LaNi₂GeN (C2/c, monoclinic), neutral Ni-site vacancy (VNi), supercell of 30 atoms; GGA-PBEsol; DOS within ~0.4 eV of E_F: 0.643 states/eV per atom
ZrNbMn4 (F-43m), neutral Nb vacancy, 24-atom cell, from the pure elements; HSE (remark: doubtful: it includes the strain energy of another functional's geometry); formation enthalpy: 3.96 eV
MgScRhZn(110) surface (F4̄3m, cubic), film 6.8 angstroms in thickness; LDA; DOS within ~0.2 eV of E_F: 0.775 states/eV per atom
CaAuZn₃(110) surface (Cmcm, orthorhombic), film 20.5 angstroms in thickness; vdW-DF3-opt2; DOS within ~0.2 eV of E_F: 0.477 states/eV per atom